DFT results

| Formula | Symmetry | System | experimental value | Theory | Result |
|---|---|---|---|---|---|
| Ba4HfAs4 | P-43n | - | - | HSE06 | computed band gap Eg 1.73 eV |
| BeP2 | I41/amd | - | BeP2 (phase not stated): density 2.49 g/cm³ | r2SCAN+rVV10 | density ρ 2.52 g cm⁻³; atomisation energy per atom 4.00 eV/atom; electronic DOS g(EF) 0.01 per eV per atom |
| Zn2SnSiAs4 | I-4 | - | - | HSE06 | computed band gap Eg 1.35 eV |
| Rb2HgZn2GeTe6 | C2/c | (11-2) facet | - | r2SCAN+rVV10 | surface energy 0.32 J/m2 |